Relaxed structures from a DFT study of these cases:
- an O vacancy with added 2 H near the interface of monoclinic HfO2(001) on amorphous SiO2
- an O vacancy near the interface of monoclinic HfO2(001) on amorphous SiO2

They can include metastable forms and reference structures, such as a clean host or a free molecule. Learned potentials proposed many of the starting structures, and made any amorphous part.

A periodic cell (H2Hf50O177Si39, charge +4), relaxed in HSE06:
268
Lattice="11.4649 0 0 0.1224 11.5557 0 0 0 26.6217" pbc="T T T"
O 0.545 4.071 0.032
O 10.522 1.822 0.081
O 2.93 8.634 0.076
O 7.989 8.846 0.088
O 3.48 11.319 0.082
O 1.244 6.725 0.242
O 6.17 4.133 0.286
O 2.822 2.292 0.497
O 9.677 5.295 0.525
O 0.641 9.301 0.492
O 7.491 0.274 0.593
Hf 5.733 11.396 0.587
O 5.533 7.004 0.734
Hf 3.62 6.78 0.892
Hf 10.05 9.015 0.933
Hf 0.818 2.24 1.173
Hf 7.78 4.503 1.198
Hf 4.738 3.183 1.332
Hf 9.163 0.792 1.358
Hf 0.162 5.583 1.547
Hf 2.445 10.099 1.511
Hf 6.877 8.015 1.635
O 1.234 0.318 1.773
O 8.343 2.704 1.805
O 3.654 4.914 1.761
O 5.886 9.745 1.871
O 10.684 7.364 2.014
O 5.509 1.48 2.363
O 7.794 6.184 2.443
O 10.17 10.709 2.4
O 0.946 3.785 2.521
O 3.325 8.367 2.563
O 10.866 1.759 2.725
O 8.661 8.684 2.722
O 6.349 4.051 2.804
O 1.688 6.274 2.845
O 3.877 10.971 2.785
O 3.553 2.847 3.201
O 10.358 5.121 3.225
O 1.274 9.736 3.25
O 8.172 0.563 3.256
O 5.93 7.597 3.468
Hf 0.26 0 3.602
Hf 7.184 2.302 3.617
Hf 2.67 4.628 3.639
Hf 9.55 6.976 3.668
Hf 4.882 9.359 3.695
Hf 4.014 1.065 3.98
Hf 10.905 3.363 4.103
Hf 6.367 5.712 4.109
Hf 1.813 7.944 4.081
Hf 8.723 10.326 4.055
O 1.98 0.775 4.434
O 8.902 3.026 4.519
O 4.367 5.413 4.471
O 6.711 10.04 4.46
O 11.274 7.57 4.59
O 5.9 1.327 5.034
O 1.343 3.647 5.092
O 8.252 5.947 5.097
O 10.589 10.567 5.054
O 3.685 8.259 5.153
O 11.198 1.49 5.338
O 4.424 10.726 5.342
O 6.638 3.793 5.363
O 2.109 6.096 5.418
O 9.013 8.406 5.406
O 3.64 2.082 5.883
O 10.544 4.432 5.933
O 1.42 9.028 5.911
O 8.333 11.376 5.905
O 6.013 6.64 6.029
Hf 1.651 1.762 6.228
Hf 6.343 11.009 6.227
Hf 8.533 4.089 6.271
Hf 3.993 6.399 6.297
Hf 10.924 8.66 6.301
Hf 9.956 0.464 6.662
Hf 5.367 2.766 6.654
Hf 0.81 5.096 6.71
Hf 7.753 7.372 6.735
Hf 3.167 9.685 6.697
O 4.402 4.552 7.119
O 6.816 9.186 7.119
O 2.227 11.489 7.115
O 9.092 2.316 7.207
O 11.381 6.898 7.269
O 6.272 1.099 7.672
O 1.674 3.412 7.708
O 8.623 5.705 7.733
O 10.924 10.331 7.657
O 4.06 8.004 7.765
O 7.061 3.659 7.945
O 4.849 10.565 7.918
O 0.158 1.307 7.958
O 2.499 5.981 8.024
O 9.419 8.214 8.145
O 8.855 0.131 8.512
O 4.287 2.422 8.542
O 2.049 9.304 8.521
O 11.187 4.747 8.625
O 6.691 7.075 8.651
Hf 1.139 11.1 8.844
Hf 7.938 1.927 8.86
Hf 3.377 4.234 8.867
Hf 5.758 8.857 8.863
Hf 10.328 6.551 9.045
Hf 4.782 0.603 9.248
Hf 0.145 2.91 9.289
Hf 7.145 5.24 9.307
Hf 9.412 9.924 9.298
Hf 2.563 7.552 9.354
O 2.78 0.156 9.818
O 5.133 4.945 9.786
O 7.469 9.546 9.772
O 9.671 2.357 10.02
O 0.596 7.27 9.982
O 11.27 10.123 10.235
O 6.627 0.885 10.269
O 2.054 3.132 10.268
O 8.987 5.422 10.29
O 4.44 7.785 10.406
O 0.517 1.048 10.519
O 7.36 3.378 10.488
O 5.204 10.225 10.488
O 2.853 5.588 10.589
O 4.37 1.592 11.097
O 11.298 3.885 11.224
O 9.83 7.852 11.159
O 2.227 9.098 11.225
O 9.01 10.959 11.154
Hf 2.391 1.453 11.323
Hf 9.241 3.815 11.488
O 6.755 6.175 11.498
Hf 4.767 5.875 11.555
Hf 7.062 10.525 11.578
Hf 10.58 0.182 11.71
Hf 0.273 8.384 11.74
Hf 6.218 2.26 11.802
Hf 4.033 9.263 11.854
Hf 1.553 4.645 11.989
O 5.11 3.961 12.428
Hf 8.286 7.107 12.446
O 1.542 6.878 12.534
O 7.318 8.83 12.458
O 11.332 10.177 12.744
O 2.596 2.942 12.796
O 7.208 0.682 12.89
O 7.889 3.024 12.946
O 9.522 5.214 12.941
O 4.099 7.577 12.973
O 5.126 10.742 12.965
O 9.787 1.359 13.136
O 1.046 0.569 13.162
O 3.315 5.285 13.227
Si 4.026 3.343 13.532
O 4.942 1.864 13.55
Si 2.786 6.787 13.598
Si 8.303 1.632 13.719
O 0.544 4.794 13.659
H 1.187 1.291 13.795
O 10.745 7.198 13.819
Si 10.655 5.513 14.092
O 1.658 9.412 14.103
Si 4.919 0.305 14.167
Si 0.611 10.723 14.238
O 8.022 6.843 14.386
H 10.332 7.717 14.551
O 3.441 0.173 14.736
O 10.646 10.442 15.001
O 3.835 3.574 15.069
O 2.486 7.211 15.111
O 8.037 1.672 15.3
O 5.95 0.226 15.379
O 10.348 5.021 15.578
Si 1.94 8.675 15.569
O 1.27 11.496 15.578
O 9.457 8.354 15.827
Si 8.206 7.29 15.93
Si 2.787 11.236 16.076
Si 6.736 1.351 16.274
O 0.543 8.665 16.349
Si 10.566 9.444 16.275
O 3.013 9.632 16.286
O 5.844 2.693 16.472
O 6.844 7.895 16.463
Si 4.49 3.595 16.551
O 4.713 5.155 16.839
O 8.686 6.192 17.023
Si 10.104 5.422 17.156
O 3.161 0.44 17.367
O 3.363 3.025 17.534
O 11.351 6.361 17.584
O 4.542 7.692 17.59
O 10.193 10.174 17.612
O 7.104 0.73 17.696
Si 6.033 8.309 17.798
O 6.238 9.894 17.856
O 2.488 6.069 18.024
Si 4.092 6.171 17.954
O 10.028 4.25 18.269
Si 2.92 1.71 18.356
O 1.369 1.721 18.747
Si 1.046 6.275 18.731
Si 6.959 11.042 18.737
O 6.589 7.684 19.185
Si 9.992 10.539 19.177
O 4.819 5.735 19.321
O 8.393 10.658 19.382
O 10.666 0.343 19.459
O 3.893 1.6 19.606
O 1.095 7.636 19.566
O 0.64 5.033 19.677
Si 10.708 4.213 19.782
O 5.897 11.331 19.895
Si 0.326 1.382 19.952
Si 6.07 6.436 20.074
O 10.649 9.372 20.073
O 11.002 2.731 20.291
O 7.306 5.437 20.29
Si 0.64 8.82 20.537
O 1.787 9.976 20.462
Si 4.745 0.736 20.667
O 9.748 4.878 20.888
O 1.16 0.842 21.232
O 5.718 1.733 21.457
Si 8.274 4.98 21.507
O 5.47 6.85 21.523
O 3.772 11.459 21.54
Si 2.189 11.091 21.587
O 5.224 4.218 21.989
O 7.724 3.537 22.059
O 0.527 8.345 22.079
Si 6.217 2.983 22.317
Si 5.034 5.713 22.584
O 8.258 6.122 22.678
O 1.741 10.47 23.031
O 3.535 5.821 23.104
Si 0.758 9.217 23.416
O 6.069 2.444 23.85
O 5.98 5.837 23.893
Si 7.396 6.566 23.983
O 10.81 9.73 23.991
O 7.175 8.14 24.236
O 10.199 0.651 24.299
O 11.238 2.967 24.394
O 1.726 4.638 24.354
Si 3.232 5.137 24.538
O 8.321 10.406 24.479
O 3.553 1.399 24.56
O 1.362 8.298 24.597
O 10.732 5.489 24.745
Si 9.853 10.734 24.781
Si 4.829 2.403 24.851
O 4.154 3.855 24.929
Si 0.342 4.335 25.034
Si 11.122 1.593 25.175
O 8.162 6.001 25.314
Si 7.326 9.39 25.25
O 1.159 1.091 25.687
O 3.478 6.172 25.703
O 5.988 10.165 25.685
Si 9.706 6.191 25.759
Si 2.799 1.088 25.954
O 10.18 7.688 26.027
Si 1.43 8.188 26.187
O 5.235 1.802 26.334
O 10.004 10.76 26.413

A periodic cell (H2Hf50O177Si39, charge +4), relaxed in HSE06:
268
Lattice="11.4649 0 0 0.1224 11.5557 0 0 0 26.6217" pbc="T T T"
O 0.547 4.063 0.025
O 10.504 1.816 0.081
O 2.901 8.626 0.069
O 7.96 8.832 0.084
O 3.457 11.306 0.089
O 1.222 6.717 0.219
O 6.132 4.126 0.292
O 2.798 2.278 0.504
O 9.653 5.269 0.524
O 0.61 9.288 0.487
O 7.462 0.246 0.609
Hf 5.702 11.376 0.597
O 5.495 6.986 0.728
Hf 3.582 6.761 0.864
Hf 10.017 8.998 0.928
Hf 0.796 2.22 1.177
Hf 7.75 4.48 1.197
Hf 9.136 0.776 1.365
Hf 4.708 3.168 1.351
Hf 0.138 5.568 1.541
Hf 2.411 10.079 1.516
Hf 6.838 7.995 1.629
O 1.206 0.301 1.786
O 8.304 2.678 1.804
O 3.61 4.899 1.755
O 5.839 9.718 1.867
O 10.651 7.344 2.005
O 5.471 1.453 2.377
O 7.755 6.159 2.437
O 10.138 10.686 2.405
O 0.909 3.763 2.522
O 3.283 8.339 2.559
O 10.832 1.735 2.726
O 8.624 8.663 2.702
O 6.309 4.021 2.806
O 1.645 6.251 2.847
O 3.838 10.944 2.796
O 3.51 2.821 3.21
O 10.326 5.097 3.217
O 8.146 0.543 3.267
O 1.236 9.711 3.253
O 5.895 7.568 3.467
Hf 7.138 2.269 3.623
Hf 2.622 4.601 3.642
Hf 0.339 11.529 3.611
Hf 9.505 6.948 3.653
Hf 4.836 9.326 3.7
Hf 3.971 1.036 3.993
Hf 10.859 3.337 4.103
Hf 6.32 5.681 4.108
Hf 1.77 7.918 4.085
Hf 8.675 10.292 4.055
O 6.662 10.024 4.447
O 1.939 0.738 4.451
O 8.856 3.011 4.507
O 4.323 5.369 4.477
O 11.23 7.541 4.582
O 5.856 1.29 5.044
O 1.297 3.608 5.1
O 8.205 5.909 5.091
O 10.547 10.524 5.072
O 3.64 8.218 5.158
O 11.148 1.446 5.342
O 6.589 3.749 5.37
O 2.064 6.054 5.421
O 8.952 8.368 5.356
O 4.375 10.683 5.352
O 3.595 2.047 5.899
O 10.494 4.392 5.934
O 1.373 9 5.919
O 8.288 11.311 5.918
O 5.96 6.588 6.027
Hf 1.6 1.729 6.237
Hf 6.292 10.972 6.232
Hf 8.483 4.045 6.272
Hf 3.945 6.342 6.306
Hf 10.863 8.631 6.283
Hf 9.908 0.409 6.683
Hf 5.322 2.725 6.673
Hf 0.759 5.056 6.722
Hf 7.702 7.341 6.709
Hf 3.122 9.636 6.708
O 6.726 9.13 7.09
O 2.204 11.457 7.147
O 9.006 2.242 7.169
O 4.364 4.507 7.152
O 11.341 6.87 7.25
O 6.21 1.048 7.686
O 1.631 3.374 7.724
O 8.571 5.674 7.729
O 10.903 10.273 7.708
O 4.009 7.95 7.769
O 4.786 10.522 7.933
O 0.119 1.27 7.954
O 7.022 3.616 7.957
O 2.456 5.921 8.035
O 9.351 8.209 8.019
O 8.826 0.066 8.527
O 4.233 2.37 8.574
O 11.109 4.701 8.606
O 6.644 7.035 8.649
O 2.006 9.253 8.552
Hf 1.106 11.069 8.844
Hf 7.896 1.858 8.854
Hf 3.321 4.179 8.903
Hf 5.7 8.808 8.853
Hf 10.225 6.528 8.981
Hf 4.705 0.55 9.278
Hf 0.099 2.883 9.294
Hf 7.072 5.199 9.316
Hf 9.39 9.815 9.325
Hf 2.515 7.483 9.364
O 7.426 9.536 9.728
O 5.087 4.896 9.818
O 2.712 0.079 9.893
O 9.607 2.397 9.93
O 0.564 7.078 9.959
O 6.566 0.833 10.285
O 1.991 3.061 10.301
O 8.912 5.436 10.311
O 11.285 10.065 10.322
O 4.379 7.732 10.416
O 0.406 1 10.531
O 7.275 3.344 10.51
O 5.154 10.155 10.484
O 2.827 5.516 10.624
O 9.718 7.896 10.736
O 4.301 1.512 11.146
O 8.971 11.037 11.142
O 11.243 3.859 11.221
O 2.119 8.965 11.285
Hf 2.28 1.377 11.398
Hf 9.194 3.798 11.427
O 6.713 6.148 11.533
Hf 7.024 10.458 11.548
Hf 4.751 5.818 11.603
Hf 0.161 8.109 11.682
Hf 10.771 11.458 11.744
Hf 6.159 2.185 11.801
Hf 3.948 9.205 11.837
Hf 1.528 4.583 12.036
Hf 8.384 7.061 12.385
O 7.481 8.812 12.409
O 5.095 3.878 12.493
O 1.55 6.794 12.575
O 8.021 2.732 12.836
O 2.578 2.893 12.815
O 10.8 9.689 12.787
O 5.17 10.605 12.947
O 0.983 0.369 13
O 7.058 0.541 12.998
O 9.291 4.997 13.031
O 4.092 7.551 12.991
O 10.538 7.056 13.166
O 3.307 5.252 13.306
O 9.68 0.841 13.492
H 10.239 9.471 13.544
O 4.913 1.745 13.59
Si 4.003 3.221 13.571
O 0.412 4.74 13.617
Si 2.785 6.763 13.631
Si 8.185 1.449 13.796
Si 10.537 5.558 13.943
Si 5.055 0.163 14.163
O 1.744 9.705 14.202
H 10.069 0.305 14.295
O 8.141 6.971 14.35
Si 1.049 11.179 14.457
O 3.766 11.411 14.84
O 10.96 10.936 15.013
O 3.77 3.435 15.105
O 2.42 7.339 15.085
O 6.04 0.148 15.431
O 8.009 1.672 15.364
O 9.282 9.023 15.44
O 10.361 5.325 15.521
Si 1.871 8.783 15.579
O 1.497 0.318 15.793
Si 8.354 7.68 15.775
Si 10.543 9.749 16.129
O 0.373 8.777 16.157
Si 6.719 1.317 16.348
Si 3.044 11.228 16.276
O 6.927 8.03 16.386
O 5.83 2.655 16.486
Si 4.486 3.566 16.548
O 2.851 9.63 16.541
O 4.741 5.139 16.711
O 9.115 6.896 16.978
Si 10.298 5.795 17.086
O 3.571 0.439 17.494
O 0.233 6.487 17.484
O 10.212 10.398 17.518
O 3.416 3.046 17.619
O 4.685 7.664 17.559
O 7.1 0.747 17.784
Si 6.159 8.31 17.778
Si 4.261 6.138 17.907
O 6.27 9.898 17.932
O 2.683 6.045 18.121
O 10.048 4.66 18.229
Si 3.096 1.698 18.441
O 1.532 1.526 18.727
Si 1.243 6.37 18.749
Si 6.985 11.041 18.815
O 6.744 7.639 19.134
Si 10.044 10.598 19.131
O 5.073 5.619 19.189
O 8.45 10.662 19.397
O 10.701 0.385 19.508
O 1.319 7.75 19.556
O 4.02 1.704 19.731
Si 10.766 4.373 19.702
O 0.694 5.198 19.703
Si 0.4 1.428 19.898
O 10.749 9.37 19.898
O 11.113 2.835 19.964
Si 6.22 6.389 20.025
O 5.924 11.31 19.98
O 7.454 5.416 20.315
Si 0.731 8.911 20.488
O 1.809 10.129 20.468
Si 4.821 0.758 20.768
O 9.854 4.832 20.948
O 1.169 0.983 21.263
O 5.504 6.791 21.428
O 5.862 1.678 21.561
Si 8.38 4.971 21.563
Si 2.186 11.216 21.629
O 3.781 11.545 21.616
O 5.284 4.172 21.962
O 0.546 8.444 22.028
O 7.802 3.552 22.147
Si 6.297 2.981 22.382
Si 5.066 5.678 22.52
O 8.332 6.141 22.705
O 3.565 5.782 23.045
O 1.703 10.561 23.048
Si 0.742 9.275 23.4
O 6.004 5.832 23.83
O 6.097 2.483 23.922
Si 7.41 6.569 23.977
O 10.776 9.743 23.967
O 7.164 8.139 24.229
O 10.172 0.658 24.306
O 1.71 4.681 24.327
O 11.26 2.955 24.389
Si 3.23 5.146 24.498
O 8.291 10.411 24.482
O 3.552 1.398 24.572
O 1.34 8.34 24.576
O 10.705 5.464 24.745
Si 9.824 10.738 24.78
Si 4.821 2.413 24.878
O 4.126 3.857 24.922
Si 0.344 4.334 25.028
Si 11.111 1.589 25.178
O 8.135 5.994 25.324
Si 7.301 9.386 25.25
O 1.144 1.071 25.69
O 3.473 6.196 25.652
O 5.96 10.156 25.684
Si 9.684 6.171 25.761
Si 2.785 1.077 25.959
O 10.157 7.67 26.022
Si 1.402 8.188 26.168
O 5.21 1.797 26.359
O 9.98 10.749 26.411

A periodic cell (H2Hf50O177Si39, charge +3, net moment 1 μB), relaxed in HSE06:
268
Lattice="11.4649 0 0 0.1224 11.5557 0 0 0 26.6217" pbc="T T T"
O 0.547 4.069 0.038
O 10.522 1.821 0.088
O 2.923 8.632 0.076
O 7.985 8.841 0.092
O 3.482 11.318 0.084
O 1.23 6.723 0.234
O 6.177 4.135 0.293
O 2.821 2.292 0.503
O 9.674 5.293 0.524
O 0.636 9.299 0.496
O 7.491 0.272 0.594
Hf 5.731 11.399 0.611
O 5.518 7.01 0.737
Hf 3.608 6.779 0.912
Hf 10.045 9.011 0.944
Hf 0.817 2.235 1.187
Hf 7.784 4.496 1.213
Hf 4.745 3.184 1.348
Hf 9.16 0.788 1.37
Hf 2.444 10.097 1.518
Hf 0.161 5.58 1.557
Hf 6.87 8.006 1.644
O 1.231 0.314 1.771
O 8.346 2.697 1.81
O 3.656 4.909 1.764
O 5.891 9.743 1.877
O 10.676 7.357 2.01
O 5.508 1.468 2.36
O 7.787 6.178 2.447
O 10.167 10.701 2.398
O 0.946 3.779 2.529
O 3.323 8.363 2.559
O 10.864 1.753 2.73
O 8.659 8.676 2.723
O 6.347 4.04 2.812
O 1.695 6.27 2.835
O 3.881 10.967 2.784
O 3.566 2.85 3.213
O 10.357 5.116 3.226
O 8.169 0.557 3.259
O 1.277 9.735 3.251
O 5.925 7.59 3.47
Hf 7.184 2.297 3.637
Hf 0.382 11.553 3.614
Hf 2.667 4.624 3.655
Hf 9.543 6.971 3.68
Hf 4.88 9.355 3.706
Hf 4.014 1.06 3.992
Hf 10.904 3.359 4.118
Hf 6.362 5.705 4.127
Hf 1.808 7.938 4.088
Hf 8.719 10.318 4.064
O 1.978 0.787 4.419
O 8.901 3.021 4.52
O 4.364 5.406 4.475
O 6.708 10.027 4.466
O 11.268 7.567 4.579
O 5.9 1.325 5.032
O 10.587 10.564 5.047
O 1.344 3.644 5.097
O 8.251 5.943 5.101
O 3.681 8.257 5.146
O 11.198 1.483 5.341
O 4.426 10.726 5.34
O 6.642 3.791 5.369
O 2.104 6.088 5.412
O 9.008 8.4 5.404
O 3.64 2.063 5.896
O 10.543 4.418 5.939
O 1.411 9.004 5.902
O 8.331 11.363 5.902
O 6.005 6.634 6.033
Hf 1.648 1.754 6.241
Hf 6.341 10.993 6.244
Hf 8.532 4.081 6.289
Hf 3.981 6.385 6.319
Hf 10.917 8.643 6.313
Hf 9.953 0.451 6.669
Hf 5.365 2.768 6.669
Hf 0.813 5.084 6.733
Hf 3.158 9.677 6.694
Hf 7.743 7.371 6.752
O 4.401 4.548 7.123
O 6.811 9.18 7.135
O 2.188 11.467 7.066
O 9.081 2.298 7.199
O 11.356 6.873 7.252
O 10.911 10.317 7.645
O 6.277 1.087 7.664
O 1.684 3.387 7.715
O 8.61 5.694 7.739
O 4.051 7.996 7.755
O 4.845 10.553 7.922
O 0.152 1.298 7.972
O 7.063 3.65 7.955
O 2.493 5.961 8.019
O 9.408 8.202 8.134
O 8.84 0.108 8.505
O 4.33 2.443 8.549
O 2.037 9.309 8.48
O 11.189 4.72 8.63
O 6.686 7.069 8.657
Hf 1.134 11.098 8.838
Hf 7.951 1.914 8.872
Hf 3.368 4.228 8.904
Hf 5.73 8.845 8.899
Hf 10.307 6.527 9.054
Hf 4.796 0.611 9.24
Hf 0.203 2.898 9.33
Hf 7.131 5.232 9.326
Hf 9.385 9.904 9.305
Hf 2.553 7.572 9.368
O 2.784 0.225 9.695
O 5.126 4.962 9.805
O 7.445 9.521 9.804
O 0.57 7.24 9.928
O 9.692 2.315 10.03
O 11.244 10.129 10.213
O 6.648 0.878 10.265
O 2.077 3.133 10.293
O 8.978 5.386 10.304
O 4.42 7.813 10.387
O 7.373 3.361 10.485
O 5.19 10.252 10.515
O 0.56 1.013 10.557
O 2.84 5.607 10.584
O 4.392 1.579 11.087
O 9.817 7.815 11.076
O 2.153 8.992 11.083
O 11.301 3.881 11.227
O 9.006 10.957 11.157
Hf 2.45 1.267 11.413
Hf 9.252 3.769 11.498
O 6.743 6.204 11.508
Hf 4.737 5.955 11.555
Hf 7.069 10.5 11.623
Hf 10.578 0.187 11.712
Hf 0.255 8.38 11.67
Hf 6.217 2.26 11.785
Hf 3.9 9.473 11.862
Hf 1.59 4.596 11.974
O 5.088 3.952 12.411
Hf 8.314 7.071 12.446
O 1.466 6.889 12.52
O 7.487 8.846 12.511
O 11.354 10.173 12.728
O 2.613 2.9 12.805
O 7.23 0.701 12.888
O 9.533 5.171 12.947
O 3.997 7.713 12.936
O 7.833 3.069 12.965
O 5.266 10.681 13.031
O 9.768 1.472 13.066
O 0.901 0.635 13.244
O 3.315 5.366 13.18
Si 4.054 3.279 13.511
Si 2.737 6.85 13.547
O 4.953 1.819 13.555
Si 8.296 1.681 13.705
O 0.563 4.765 13.655
H 0.963 1.391 13.847
O 10.691 7.174 13.797
Si 10.675 5.486 14.077
O 1.684 9.454 14.101
Si 4.967 0.264 14.188
Si 0.618 10.754 14.237
O 8 6.793 14.391
H 10.307 7.696 14.538
O 3.493 0.1 14.766
O 3.886 3.612 15.033
O 10.638 10.495 14.986
O 2.436 7.213 15.084
O 8.073 1.695 15.298
O 5.993 0.238 15.409
O 10.37 5.016 15.578
Si 1.918 8.678 15.553
O 1.292 11.482 15.609
O 9.418 8.39 15.781
Si 8.2 7.288 15.909
Si 2.804 11.2 16.095
Si 10.538 9.466 16.234
Si 6.775 1.375 16.276
O 0.501 8.669 16.302
O 2.987 9.595 16.329
O 5.878 2.715 16.471
Si 4.516 3.607 16.522
O 6.84 7.88 16.469
O 4.728 5.161 16.848
O 8.717 6.223 17.021
Si 10.124 5.434 17.144
O 3.185 0.411 17.387
O 3.381 3.006 17.483
O 11.375 6.364 17.581
O 4.552 7.701 17.612
O 10.169 10.17 17.59
O 7.138 0.754 17.704
Si 6.048 8.314 17.804
O 6.271 9.899 17.856
O 2.504 6.062 18.038
Si 4.106 6.176 17.959
Si 2.943 1.709 18.333
O 10.034 4.268 18.266
O 1.391 1.738 18.73
Si 1.06 6.276 18.732
Si 6.98 11.059 18.732
O 6.598 7.694 19.198
Si 10.003 10.545 19.154
O 4.831 5.737 19.327
O 10.692 0.345 19.419
O 8.409 10.678 19.393
O 3.909 1.63 19.595
O 1.11 7.638 19.567
O 0.643 5.042 19.684
Si 10.711 4.22 19.776
Si 0.342 1.389 19.924
O 5.905 11.348 19.879
Si 6.078 6.443 20.081
O 10.665 9.383 20.053
O 11.008 2.731 20.269
O 7.313 5.442 20.295
Si 0.652 8.829 20.528
O 1.802 9.981 20.453
Si 4.754 0.754 20.651
O 9.752 4.87 20.893
O 1.166 0.848 21.211
O 5.729 1.742 21.451
Si 8.278 4.986 21.513
O 5.473 6.854 21.529
O 3.778 11.476 21.522
Si 2.197 11.101 21.575
O 5.221 4.221 21.992
O 7.723 3.548 22.071
O 0.532 8.36 22.073
Si 6.217 2.99 22.323
Si 5.035 5.715 22.591
O 8.264 6.136 22.676
O 1.747 10.482 23.019
O 3.537 5.829 23.113
Si 0.761 9.231 23.413
O 6.064 2.442 23.852
O 5.989 5.836 23.892
Si 7.4 6.574 23.985
O 10.811 9.746 23.977
O 7.166 8.146 24.24
O 10.192 0.657 24.308
O 11.24 2.966 24.402
O 1.727 4.636 24.357
Si 3.231 5.141 24.548
O 8.32 10.402 24.482
O 3.55 1.405 24.567
O 1.36 8.314 24.596
O 10.736 5.488 24.748
Si 9.851 10.735 24.785
Si 4.828 2.405 24.86
O 4.159 3.861 24.926
Si 0.344 4.335 25.044
Si 11.121 1.592 25.186
O 8.168 6.006 25.307
Si 7.321 9.393 25.262
O 1.16 1.085 25.686
O 3.471 6.173 25.713
O 5.987 10.172 25.694
Si 9.709 6.194 25.762
Si 2.798 1.088 25.963
O 10.179 7.694 26.021
Si 1.423 8.189 26.188
O 5.236 1.807 26.34
O 10.005 10.754 26.413
